DFT results

DD-PBE0 on HSE06 geometries gives an Ag interstitial (Ag_i) in monoclinic hafnium oxide (charge state 0, total spin 1/2, approximate point group C1) (remark: this charge is never the stable one) an integrated spin density summed over all Ag sites of 0.22 electrons, an integrated spin density summed over all Hf sites of 0.38 electrons and an integrated spin density summed over all O sites of 0.40 electrons.
DD-PBE0 on HSE06 geometries gives Ag substituting for Si (AgSi) in β-silicon nitride (P6_3/m, no. 176) (charge q = +1, electron spin 2, symmetry ≈ Cs) (remark: the ground state is unsure) an integrated spin density summed over all Ag sites of 0.62 electrons, an integrated spin density summed over all N sites of 3.33 electrons and an integrated spin density summed over all Si sites of 0.04 electrons.